First-principles data

| formula | case | functional | remark | electronic reaction energy [eV] | reaction free energy with each gas at 1 bar (200 °C) [eV] | reaction free energy with each gas at 1 bar (300 °C) [eV] | reaction free energy with each gas at 1 bar (400 °C) [eV] |
|---|---|---|---|---|---|---|---|
| the reaction Mo(CO)6(g) + 2 O3(g) → Mo(s) + 6 CO2(g) | - | r2SCAN+rVV10//rev-vdW-DF2 | this method missed its lab check, putting depositions too far uphill | -17.73 | -19.11 | -19.42 | -19.73 |
| reaction Ru(C6H6)(tmm)(g) + 2 (CH3)3CNH2(g) → Ru(s) + 8 C2H4(g) + 2 HCN(g) | tmm: trimethylenemethane | rev-vdW-DF2 | this method missed its lab check, putting depositions too far uphill | 7.81 | 1.47 | 0.30 | -0.85 |